Within PBEsol on r2SCAN+rVV10 geometries, a free-standing (011) film of 8 cation layers cut from polar orthorhombic (Pca21) ZrO2 (polar axis c, with 3 H2O taken up on each face per 38 Å² cell) (remark: the same calculation in r2SCAN+rVV10 missed its lab check; includes the effect of the field from its faces' net charge; the bare film is only metastable) is found to have a ΔE per adsorbed H2O with respect to the clean film (negative when adsorption is favored) of -1.305 eV.
a free-standing (100) film of 6 cation layers cut from polar orthorhombic (Pca21) Hf0.5Zr0.5O2 (polar axis c, Hf and Zr in alternate planes, with 2 × (O added as a peroxide) on each face per 26 Å² cell) was studied in r2SCAN on r2SCAN+rVV10 geometries (remark: not checked against measurements; the bare film is only metastable), where its surface peroxide formation energy E_f per extra O atom (bare slab reference, O2 reservoir, negative if favorable) equals 0.413 eV.
a Pca2_1 HfO2 (010) slab in vacuum (6 cation layers) (top and bottom surfaces each with 2 adsorbed NH3 per 26 Å² cell, polar direction c) was studied in r2SCAN on r2SCAN+rVV10 geometries (remark: not checked against measurements; the bare film is only metastable), where its ΔE per adsorbed NH3 with respect to the clean film (negative when adsorption is favored) equals -1.291 eV.